compound; symmetry; system; measured; method; calculated largest gap near E_F [eV]; calculated energy gap between occupied and unoccupied states [eV]
CaY2Se4; P2/m; -; -; evGW0@r2SCAN; 2.532; 2.532
4H-ZnS; -; substitutional W on the Zn site (site 1 of 2), 1 in 16; undoped ZnS (4H, P63mc): band gap 3.85 eV; AK13; 2.134; 1.135
Bi4Sb2Se3Te6; P3m1; -; -; HSE06+D3(BJ); 0.641; 0.641
Ga3PAs2; Pm; neutral As monovacancy (site 4 of 4), 24-atom cell; -; hybrid DFT (HSE06); 0.311; 0.000